BaHfN2 (P4/nmm) was studied in HSE, where its κ_L along a at 300 K (HSE06, BTE) equals 7.16 W/m-K, its HSE06-BTE κ_l ∥ b at 300 K equals 7.16 W/m-K, its lattice thermal cond. κ_latt ∥ c (T = 300 K, HSE06, Boltzmann eq.) equals 3.83 W/m-K, its cutoff MFP giving half of the total lattice thermal conductivity at 300 K by the BTE with the HSE06 hybrid functional equals 12.3 nm, its average isotopically pure lattice thermal conductivity at 300 K (BTE, HSE06) equals 6.07 W/m-K and its four-phonon scattering fraction for heat-carrying phonons at 300 K (BTE, HSE06) equals 12.5 %. Within HSE, IrV3O9 (C2/c) is found to have a κ_L along a at 300 K (HSE06, BTE) of 1.52 W/m-K, a HSE06-BTE κ_l ∥ b at 300 K of 1.61 W/m-K, a lattice thermal cond. κ_latt ∥ c (T = 300 K, HSE06, Boltzmann eq.) of 1.51 W/m-K, a cutoff MFP giving half of the total lattice thermal conductivity at 300 K by the BTE with the HSE06 hybrid functional of 2.2 nm, an average isotopically pure lattice thermal conductivity at 300 K (BTE, HSE06) of 1.62 W/m-K and a four-phonon scattering fraction for heat-carrying phonons at 300 K (BTE, HSE06) of 45.0 %. Within HSE, CaNb2O6 (Pbcn) is found to have a κ_L along a at 300 K (HSE06, BTE) of 2.93 W/m-K, a HSE06-BTE κ_l ∥ b at 300 K of 2.86 W/m-K, a lattice thermal cond. κ_latt ∥ c (T = 300 K, HSE06, Boltzmann eq.) of 5.58 W/m-K, a cutoff MFP giving half of the total lattice thermal conductivity at 300 K by the BTE with the HSE06 hybrid functional of 18.3 nm, an average isotopically pure lattice thermal conductivity at 300 K (BTE, HSE06) of 3.82 W/m-K and a four-phonon scattering fraction for heat-carrying phonons at 300 K (BTE, HSE06) of 6.7 %. CaCuPt2O6 (C2/m) was studied in HSE (remark: without scattering by spins), where its κ_L along a at 300 K (HSE06, BTE) equals 20.69 W/m-K, its HSE06-BTE κ_l ∥ b at 300 K equals 21.48 W/m-K, its lattice thermal cond. κ_latt ∥ c (T = 300 K, HSE06, Boltzmann eq.) equals 7.42 W/m-K, its average isotopically pure lattice thermal conductivity at 300 K (BTE, HSE06) equals 16.04 W/m-K and its largest eigenvalue of the κ_l tensor at 300 K (HSE06 + BTE) equals 21.48 W/m-K. Within HSE, TlPbCuSiO4 (P-1) is found to have a κ_L along a at 300 K (HSE06, BTE) of 0.44 W/m-K, a HSE06-BTE κ_l ∥ b at 300 K of 0.45 W/m-K, a lattice thermal cond. κ_latt ∥ c (T = 300 K, HSE06, Boltzmann eq.) of 0.36 W/m-K, a cutoff MFP giving half of the total lattice thermal conductivity at 300 K by the BTE with the HSE06 hybrid functional of 4.8 nm, an average isotopically pure lattice thermal conductivity at 300 K (BTE, HSE06) of 0.43 W/m-K and a four-phonon scattering fraction for heat-carrying phonons at 300 K (BTE, HSE06) of 37.2 %. MgHgS2 (P-4m2) was studied in HSE, where its κ_L along a at 300 K (HSE06, BTE) equals 4.15 W/m-K, its HSE06-BTE κ_l ∥ b at 300 K equals 4.15 W/m-K, its lattice thermal cond. κ_latt ∥ c (T = 300 K, HSE06, Boltzmann eq.) equals 2.26 W/m-K, its cutoff MFP giving half of the total lattice thermal conductivity at 300 K by the BTE with the HSE06 hybrid functional equals 13.6 nm, its average isotopically pure lattice thermal conductivity at 300 K (BTE, HSE06) equals 3.57 W/m-K and its four-phonon scattering fraction for heat-carrying phonons at 300 K (BTE, HSE06) equals 26.1 %. Within HSE, ScGa2RhO6 (P21/m) is found to have a κ_L along a at 300 K (HSE06, BTE) of 14.96 W/m-K, a HSE06-BTE κ_l ∥ b at 300 K of 44.35 W/m-K, a lattice thermal cond. κ_latt ∥ c (T = 300 K, HSE06, Boltzmann eq.) of 20.65 W/m-K, a cutoff MFP giving half of the total lattice thermal conductivity at 300 K by the BTE with the HSE06 hybrid functional of 94.4 nm, an average isotopically pure lattice thermal conductivity at 300 K (BTE, HSE06) of 27.22 W/m-K and a four-phonon scattering fraction for heat-carrying phonons at 300 K (BTE, HSE06) of 3.7 %. Within HSE, Al2Ge2O7 (C2/c) is found to have a κ_L along a at 300 K (HSE06, BTE) of 12.61 W/m-K, a HSE06-BTE κ_l ∥ b at 300 K of 13.49 W/m-K, a lattice thermal cond. κ_latt ∥ c (T = 300 K, HSE06, Boltzmann eq.) of 13.42 W/m-K, a cutoff MFP giving half of the total lattice thermal conductivity at 300 K by the BTE with the HSE06 hybrid functional of 118.1 nm, an average isotopically pure lattice thermal conductivity at 300 K (BTE, HSE06) of 13.27 W/m-K and a four-phonon scattering fraction for heat-carrying phonons at 300 K (BTE, HSE06) of 9.0 %.